[SevenNet-0+D3(BJ) (machine-learned potential)] Sr3Ca2O5 (C2/m, no. 12): min. optical phonon freq. at Γ (imag. as negative) = 108.8 cm-1
[PET-OMAD-S+D3(BJ) (machine-learned potential)] MgCdCl2Br2 (Cm): min. optical phonon freq. at Γ (imag. as negative) = 63.87 cm-1